When Ti3Co3Ge2Si [P-62m] is calculated with PBEsol, the a is 6.078 Å, the c-axis lattice parameter is 3.658 Å, the crystal density is 7.006 g/cm³, the mean distance to the closest neighbouring atom is 2.420 Å, the shortest Co nearest-neighbour distance is 2.327 Å and the first-shell Co bond distance (max.) is 2.893 Å.

We ran r2SCAN on monoclinic Al5NiWTi [P2] (+1.5% axial strain in the [010] direction) and found that its a is 4.845 Å, its unit-cell edge length b is 5.381 Å, its c-axis lattice parameter is 4.965 Å, its crystal density is 6.019 g/cm³, its mean distance to the closest neighbouring atom is 2.639 Å and its shortest Ni nearest-neighbour distance is 2.639 Å.